| crystal | system | functional | remark | result |
|---|---|---|---|---|
| bcc Mo(110) / 4 atomic planes of hcp Ti(0001) / hcp Ru(0001) junction | stack listed bottom to top, 11:10:12 surface unit cells, maximum strain 3.6%, twist between close-packed rows of successive crystals 0° then 28° | DFT (PBEsol) | the same calculation in r2SCAN missed its lab check; an idealized interface | work of adhesion (between the lower Mo and the Ti) 5.06 J/m²; W<sub>ad</sub> of the Ti/upper Ru interface 5.37 J/m2 |
| amorphous Al<sub>2</sub>O<sub>3</sub> with an amorphous ZrO<sub>2</sub> overlayer | Zr atom (bonded to 7 O at 2.01 to 2.72 Å; 3.9 Å from the defect's centre; 1.6 Å into the amorphous ZrO2 from the interface) at interstitial H (charge +1; 1.6 Å into the amorphous Al2O3 from the interface) in a stack | PBEsol ΔSCF on HSE06 geometries | atoms' shifts narrowly missed their lab check; one small model of the interface | Zr 3d core-level shift relative to the same atom in the defect-free structure 0.28 eV; Zr 3d core-level shift in the initial-state approximation, with respect to the same atom in the absence of the defect 0.29 eV; Zr 3d chemical shift due to final-state effects, relative to the same atom in the defect-free system -0.01 eV |
| c-In<sub>2</sub>O<sub>3</sub> | F–Ge complex (F<sub>i</sub>–Ge<sub>In</sub>), charge +1, spin 1/2, on the In site with 6 O at a mean 2.18 Å, about C1 symmetry, nucleus: In with 6 O at 2.12 to 2.31 Å, 4.45 Å from the atom with the most spin | DD-PBE0 on HSE06 geometries | a lower, rearranged state exists; the isotropic part lacks core polarization | ¹¹⁵In isotropic hyperfine constant -36.6 MHz; b(¹¹⁵In) (A∥ = a + 2b) 3.41 MHz |
| CH<sub>3</sub>NCH<sub>2</sub> adsorbate on NiSi<sub>2</sub>(111), Si-terminated | - | r2SCAN+rVV10//rev-vdW-DF2 | the same calculation in rev-vdW-DF2 missed its lab check on binding energies | Gibbs free energy change on adsorption (harmonic) at 200 °C and 10 Pa -0.17 eV; Gibbs free energy change on adsorption (harmonic) at 300 °C and 10 Pa 0.10 eV; Gibbs free energy change on adsorption (harmonic) at 400 °C and 10 Pa 0.36 eV |